Crystal & Space group & Case & observed & Theory & Remark & Result \\
\hline
Cs2BiF6 & Fm-3m & - & - & PBEsol & - & volume 22 Å³ per atom \\
Cu$_2$La$_2$O$_5$ & P4$_2$/m & - & - & r2SCAN & - & energy of formation -2.3 eV per atom \\
Be2CuInTe4 & I-42m & - & - & r2SCAN & - & elastic constant C13 41.09 GPa; elastic constant C33 82.25 GPa; elastic constant C44 37.66 GPa; Poisson's ratio (Hill average) 0.272; longitudinal speed of sound in a polycrystal 4.095 km/s; transverse speed of sound in a polycrystal 2.291 km/s \\
Bi$_6$In$_3$SbAs$_2$ & C2/m & - & - & WC & - & density of states within about 0.4 eV of the Fermi level 0.546 states/eV per atom \\
CoZrHfSi$_2$ & I$\bar{4}$m2 & - & - & MACE-MPA-0 (machine-learned potential) & - & bulk modulus 160 GPa \\
Bi$_2$Ga$_5$AsSb$_2$ & I$\bar{4}$m2 & - & - & PBEsol & - & volume 29 Å³ per atom \\
WTl$_4$O$_5$ & I4 & - & - & PBEsol & - & static permittivity 38 \\
C$_5$FeO$_5$ & C2/c & at 2 gigapascals & - & HSE06+D3 & - & calculated smallest direct gap 4.822 eV \\
CuNiLa$_2$Si$_4$ & Amm2 & - & - & PBEsol & - & density of states within about 0.2 eV of the Fermi level 0.284 states/eV per atom \\
TaMoW2Co8 & P3m1 & - & - & vdW-DF-cx & doubtful: the average over energy may be far from the value at the Fermi level itself, and can even change the other way & density of states within about 0.4 eV of the Fermi level 1.481 states/eV per atom \\
Y2HfTaZn12 & P-6m2 & - & - & PBEsol & - & density of states within about 0.4 eV of the Fermi level 0.409 states/eV per atom \\
Ag$_4$FeLu$_5$ & P4/mmm & with the lattice vectors of Sc$_5$FeAg$_4$ & - & r2SCAN & - & density of states within about 0.2 eV of the Fermi level 0.525 states/eV per atom \\
CoI$_3$ & C2/m & under uniaxial strain of -1.6% in the [010] direction & - & r²SCAN+rVV10 & - & lattice constant a 6.674 Å; lattice constant b 11.32 Å; lattice constant c 6.834 Å; density 5.933 g/cm³; mean distance to the nearest neighbour 2.584 Å; shortest distance from I to its first shell of neighbours 2.583 Å \\
PtAg$_2$F$_6$ & P$\bar{3}$m1 & - & - & SCAN & - & energy of formation -1.4 eV per atom \\
FeAuBi4 & P2/m & - & - & BEEF-vdW & - & net moment 0.3 μB per atom \\
Ni$_5$Ba$_6$O$_{15}$ & R32 & +1% equibiaxial strain in (10$\bar{1}$0) & - & PBEsol+DMFT & - & largest lasting moment of a d shell in the paramagnet 1.930 μB; largest instantaneous moment of a d shell 1.954 μB \\
TiO$_2$ & P6$_3$/mmc & at 6 gigapascals & TiO2 (anatase, I41/amd) at ambient pressure: smallest direct gap = 3.5 eV & PBEsol+U & - & calculated smallest direct gap 3.921 eV \\
TiGeSi$_2$O$_8$ & P3 & - & - & r2SCAN & - & volume 18 Å³ per atom \\
AgSbS2 & Pnma & - & - & GW (G₀W₀@PBE) & - & onset of strong absorption (10 per μm) 2.354 eV; reflectance at 589 nm 34.61 %; refractive index at 589 nm 3.856; extinction coefficient at 589 nm 0.076; refractive index at 193 nm 1.911; extinction coefficient at 193 nm 1.755 \\
MnCdS$_2$ & Cm & ε$_{biax}$ = +1% in the (100) plane, all other strains zero & - & LDA & doubtful & mean electron mass 1.29 electron masses \\
Ni$_6$SnFe & P4/mmm & - & - & SOGGA & - & reflectance at 589 nm 67.51 %; refractive index at 589 nm 2.280; extinction coefficient at 589 nm 4.161; refractive index at 193 nm 1.331; extinction coefficient at 193 nm 2.028 \\
NiSr$_2$O$_3$F & P4/nmm & - & - & r2SCAN & - & elastic constant C13 73.61 GPa; elastic constant C33 178.0 GPa; elastic constant C44 46.96 GPa; largest spin moment on one atom 0.879 μB; Poisson's ratio (Hill average) 0.286; longitudinal speed of sound in a polycrystal 5.927 km/s \\
C$_4$H$_4$TlI$_3$N$_2$ & P$\bar{1}$ & under uniaxial strain of -0.75% in the [010] direction & - & HSE06+D3(BJ) & doubtful & hole mass (harmonic mean over directions) 2.616 m_e \\
CrMnSb2O8 & Cmmm & - & - & r2SCAN & - & energy of formation -1.9 eV per atom \\